Sn2SSe (space group Pmm2) by GGA-PBEsol → atomic volume 25.3 Å³ per atom
Si3Ge5 (space group P3m1) by PET-OMat-S (machine-learned potential) → atomic volume 22.4 Å³ per atom